Ba<sub>3</sub>Sc<sub>2</sub>O<sub>5</sub>F<sub>2</sub> (space group No. 139); PBEsol; hole effective mass (harmonic mean over directions): 1.838 m_0
dizinc stannate (space group No. 55), (001) plane strained biaxially by +1%, remaining dimensions unchanged; PBEsol (remark: doubtful); hole effective mass (harmonic mean over directions): 4.275 m_0
HfZrSi<sub>2</sub>O<sub>8</sub> (space group No. 119), (110) plane strained biaxially by -4.5%, remaining dimensions unchanged; PBEsol; hole effective mass (harmonic mean over directions): 2.207 m_0; mean in-plane normal stress in the tension-positive convention: -29.29 GPa
magnesium cadmium sulfide (MgCd<sub>3</sub>S<sub>4</sub>) (space group No. 6), in the unit cell of MgZn<sub>3</sub>S<sub>4</sub>; vdW-DF-C09; hole effective mass (harmonic mean over directions): 0.480 m_0
lead zirconium titanium oxide (Pb<sub>3</sub>ZrTi<sub>2</sub>O<sub>9</sub>) (space group No. 25), (010) plane strained biaxially by +3%, remaining dimensions unchanged; vdW-DF-C09; hole effective mass (harmonic mean over directions): 0.530 m_0; strain energy per atom: 18.02 meV atom⁻¹; mean in-plane normal stress in the tension-positive convention: 6.602 GPa
zinc mercury chloride (ZnHgCl<sub>4</sub>) (space group No. 115); PBE+D3(BJ); hole effective mass (harmonic mean over directions): 1.141 m_0
cadmium zinc indium oxide (CdZnIn<sub>4</sub>O<sub>8</sub>) (space group No. 216); PBE (remark: doubtful); hole effective mass (harmonic mean over directions): 3.810 m_0
lead hafnium zirconium oxide (Pb<sub>3</sub>HfZr<sub>2</sub>O<sub>9</sub>) (space group No. 65); mBJ (remark: doubtful); hole effective mass (harmonic mean over directions): 0.639 m_0